Calculated properties

Q: What does r2SCAN give for SrCu3In3 (Pmmn)?
A: The ε_1 at 633 nm is -12 and the imaginary part of the relative permittivity at 633 nm is 13.